crystal & system & functional & remark & core-level In 3d binding-energy shift (relative to its element's mean in the defect-free film) [eV] \\
\hline
amorphous InGaZnO4 of low density (4.75 g/cm³) & In atom (neighbours O at 2.10, 2.12, 2.15, 2.16, 2.23 and 2.56 Å; nearest metal Ga at 3.09 Å; 2.56 Å from the defect) at interstitial H (charge +1; as a hydroxyl; nearest metals Zn at 2.5 Å, In at 2.6 Å, Zn at 2.6 Å, In at 2.8 Å and In at 3.0 Å) & HSE06 ΔSCF on r2SCAN geometries & not checked against measurements; a learned potential made the glass; without the cell's charged background, about 0.2 eV higher per unit of positive charge & 0.24 \\